First-principles data

[r2SCAN] La2WO6 in P2/c: bulk modulus = 132 GPa
[r2SCAN] Cu2BrCl in I-42d: distance between the nearest copper and chlorine atoms = 2.32 Å, distance between the nearest copper and bromine atoms = 2.46 Å